Calculated properties

mBJ predicts that AgScSe2 in R3m (same cell size and shape as ScAgS2) has a directionally averaged hole effective mass (harmonic mean) of 0.367 m_e.

DFT-PBE gives ordered Hf0.5Zr0.5GeO4 in I-4 (+1% (001) biaxial strain) a strain component in the direction normal to (001) of -0.836 %.